According to DFT-PBEsol, MnTlAl₂ [I4/mmm] (remark: not the ground state) has a DOS near EF (about ±0.2 eV) of 0.431 states/eV per atom, a Fermi velocity averaged over the Fermi surface of 4.396 10⁵ m/s, a spin polarisation of the electronic states near the Fermi level of 20.39 %, a shear modulus (VRH average) of 27.79 GPa, an E_VRH of 74.49 GPa and a stiffness matrix element C11 of 126.9 GPa.

At the GAM level, LaIrGa5 [P4/mmm] (on the lattice of LaCoGa5) shows a DOS near EF (about ±0.2 eV) of 0.324 states/eV per atom.